First-principles data

When SiHCl$_3$* dissociation to SiHCl$_2$* + Cl* on the Ru/Si termination of CsCl-type RuSi(110), Cl-precovered at 7.2 nm⁻² (slab area 0.97 × 10⁻¹⁴ cm² per cell) is calculated with rev-vdW-DF2 (remark: the surface itself rearranges; the layer rearranges into a higher form than its reference, and a lower one may exist; DFT didn't follow the whole path), the d$_{TS}$(Si-Cl), breaking bond is 2.38 Å, the TS imaginary mode frequency with a frozen slab (absolute value) is 146 1/cm, the net charge on the adsorbate at the saddle point (Bader partitioning) is -0.12 e and the ΔZPE‡ (forward) is -0.03 eV.

When the surface dissociation step SiCl$_2$F* + * → SiClF* + Cl* on Co/Si-terminated CoSi$_2$(110) is calculated with rev-vdW-DF2, the d$_{TS}$(Si-Cl), breaking bond is 2.59 Å, the TS imaginary mode frequency with a frozen slab (absolute value) is 26 1/cm, the net charge on the adsorbate at the saddle point (Bader partitioning) is -0.30 e and the ΔZPE‡ (forward) is -0.01 eV.